PET-OMat-S (machine-learned potential) predicts that ordered HgSe₀.₂Te₀.₈ in Imm2 has a minimum optical phonon frequency ω_min at the Γ point (imaginary modes negative) of 19.43 cm^-1.